DFT results

cadmium tin fluoride (CdSnF6) [R-3, rhombohedral] by DFT-LDA => enthalpy of formation -2.51 eV/atom
Pb5S4Se [I4/m] by GGA-PBEsol => enthalpy of formation -0.55 eV/atom
intermetallic Co3Cu2Al [C2/m, monoclinic] by SevenNet-0 (machine-learned potential) => enthalpy of formation -0.05 eV/atom
Ca4As2HBr [R-3m], R-3m order with 20% unlike pairs by r²SCAN (remark: doubtful: the cell's symmetry or starting geometry may have kept it from a lower structure) => enthalpy of formation -1.15 eV/atom
manganese platinum silicide (MnPt7Si2) [I4/mmm, tetragonal] by GGA-PBEsol => enthalpy of formation -0.58 eV/atom
Mn2Ir [Fd-3m] by GGA-PBEsol => enthalpy of formation -0.06 eV/atom
hafnium niobium germanide (Hf2Nb2Ge3) [R-3m, rhombohedral] by r²SCAN => enthalpy of formation -0.39 eV/atom
intermetallic MoPt2Cd [P4/mmm, tetragonal] by PET-OMat-S (machine-learned potential) => enthalpy of formation -0.33 eV/atom